First-principles data

compound  case  functional  remark  result
solid La(C12H19N2)3 (C12H19N2 has SMILES CC(C)N=C(C#CC1CC1)[N-]C(C)C)  hypothetical molecular crystal built by substitution in the Ho analogue's structure, P-1, 2 f.u. in the primitive cell, crystallographic disorder replaced by an ordered arrangement  rev-vdW-DF2  this method missed its lab check on differences between like compounds; this functional's sublimation energies depend on the pseudopotentials  static energy of sublimation ΔE_sub, phonons and molecular vibrations excluded 201.6 kJ mol⁻¹; sublimation enthalpy at 298 K, estimated as the static lattice energy magnitude minus 2RT 196.7 kJ mol⁻¹; static sublimation energy without molecular relaxation 221.5 kJ mol⁻¹; ΔE_relax (isolated molecule, crystal geometry → optimized geometry) -19.9 kJ mol⁻¹
OH/4H-SiC(0001) (1 ML, Si on-top sites)  gain peak (mostly the symmetric C-H stretch of CH3 bonded to N) in the infrared difference spectrum (after less before, reacting groups only, field normal to the surface, 20 cm-1 line width) of the step O-H* + Hf(NMe2)4 → O-Hf(NMe2)3* + HNMe2, simulation cell of 1.0 nm²  r2SCAN+rVV10  an idealized termination; the product may have lower forms  harmonic vibrational frequency 2933 cm^-1
amorphous indium gallium zinc oxide with an atomic ratio of In:Ga:Zn = 4:1:1  O atom (bonded to 3 In and 1 Zn; 3.55 Å from the defect) at an O vacancy (charge +2; the missing O was bonded to 2 In and 1 Ga; nearest metals In at 2.0 Å, Ga at 2.1 Å, In at 2.7 Å, Zn at 3.1 Å and Ga at 3.1 Å)  LAK on r2SCAN geometries  such values missed their lab check; a learned potential made the glass  ¹⁷O quadrupole coupling constant (C_Q) -2.86 MHz
lone In ad-atom on Ru(10-10)  -  r2SCAN+rVV10  this method missed its lab check on barriers; the program warned about an electronic state; the slab's magnetism may be an artefact  activation energy for adatom hopping along the easiest direction 0.204 eV
interstitial H at the Σ5 (310)[001] symmetric tilt grain boundary in diamond-cubic Si  charge state 0, one solute atom per 0.94 nm²  HSE06  not checked against measurements  energy change on moving the solute from an interstitial site in bulk Si to the most stable segregation site -0.53 eV
a-InZnO (In:Zn = 1:2)  Zn atom (with a share of the trapped electrons; neighbours O at 1.93 and 2.00 Å; nearest metal Zn at 2.55 Å; 1.6 Å from the defect) at an O vacancy holding one H (charge -1; as H on metal; the missing O was bonded to 4 Zn; nearest metals Zn at 1.6 Å, Zn at 1.6 Å, Zn at 1.8 Å, Zn at 2.1 Å and Zn at 3.3 Å)  r2SCAN  not checked against measurements; a learned potential made the glass; it may ionize in a larger cell; metals trap two of the electrons, and in HSE06 such forms are almost never as stable as charge +1; without the cell's charged background, about 0.2 eV higher per unit of positive charge; with the core hole its sign may differ  Zn 1s BE shift (initial state only) vs. mean Zn BE of the defect-free film 1.19 eV; change in the atom's initial-state Zn 1s binding energy on introducing the defect 1.06 eV
HF-induced splitting of GeH(SiH3)2-SiH3 (SiGe model cluster) at its Ge–Si bond with H3O⁺ as co-reactant under aqueous conditions  3 more H2O in the explicit shell, preassociated etchant at 1 mol/L, dissociative (bond breaks first)  LC-ωPBE-D3(BJ)/SMD//B3LYP-D4  this method missed its lab check; ωB97M-V's barriers for Ge and SiGe are far above those from measured etch rates  ΔG‡ at 25 °C (maximum rise in G from the reactants or any prior minimum) 192.1 kJ mol⁻¹; common logarithm of the transition-state theory (TST) rate per bond per second with 1 molar pre-associated etchant at 25 °C -20.9
OH/H-terminated AlN(10-10) (one OH on each top-layer Al, one H on each top-layer N)  surface Al atom (bonded to 3 N, and to 2 F of the adsorbate; 1.6 Å below the adsorbate-free surface's top heavy atom) beside reacted WF6 (turned into F6OW (with O from the slab, on Al)), adsorption density 1.08 nm⁻²  PBEsol ΔSCF on r2SCAN+rVV10 geometries  its lab check passed, but had no case like this; the surface is metastable, as it has a lower form; its calibration, in a metal, may not carry over; other products may be lower  Al 2p3/2 core-level binding energy (CLBE, from the surface's pre-adsorption vacuum level, aligned to one measured peak) 79.01 eV